Calculated properties

r2SCAN run on HfPd5 (Cmmm) finished: density of electronic states g(E) within roughly 0.2 eV on either side of the Fermi level = 0.344 states/eV per atom
rVV10 run on trigonal YHgO6I (#149) finished: reciprocal of the direction-averaged inverse hole effective mass = 2.395 m_0
HSE06 run on tetragonal MgLa2Y (#99) (remark: without LO-TO splitting) finished: maximum zone-center phonon frequency (no LO-TO splitting) = 213 cm^-1
PBEsol run on ZrSiC2 (P63mc) finished: atomic volume = 13.1 Å^3/atom
MACE-MPA-0 (machine-learned potential) run on tetragonal MnRh2Al3 (#123) (remark: without LO-TO splitting) finished: maximum zone-center phonon frequency (no LO-TO splitting) = 334 cm^-1
r2SCAN run on BePbGe2P4 (I-4), on the lattice of BeCdGe2P4 finished: nearest-neighbor distance averaged over all atoms = 2.251 Å, average distance from the Pb site to its 4 nearest neighbors = 2.672 Å
LDA run on trigonal BaPbBO3Br (#143) finished: elastic Debye temperature θD = 170.7 K
MACE-MPA-0 (machine-learned potential) run on cubic HfAuCu4 (#216) (remark: without LO-TO splitting) finished: maximum zone-center phonon frequency (no LO-TO splitting) = 301 cm^-1
PBEsol run on hexagonal MgNi2Zn3 (#191) finished: density of electronic states g(E) within roughly 0.2 eV on either side of the Fermi level = 0.425 states/eV per atom, shear modulus (VRH average) = 55.45 GPa, Hill Young's modulus EH = 143.3 GPa, elastic tensor component C11 = 170.4 GPa, elastic tensor component C12 = 75.40 GPa, elastic tensor component C13 = 78.01 GPa
r2SCAN+SOC run on hexagonal ScCu2Al3 (#191) finished: ΔHf = -0.39 eV atom⁻¹
PBEsol run on orthorhombic barium molybdate(VI) (#63) finished: shear modulus (VRH average) = 14.08 GPa, Hill Young's modulus EH = 37.85 GPa, Poisson's ratio (Voigt–Reuss–Hill average) = 0.344, longitudinal sound velocity vl (polycrystalline) = 3.666 km s⁻¹, vt (polycrystal) = 1.789 km s⁻¹
r2SCAN run on Nb2MoPd (P4/mmm) finished: density of electronic states g(E) within roughly 0.2 eV on either side of the Fermi level = 0.889 states/eV per atom, average electron speed at the Fermi level = 4.006 10⁵ m/s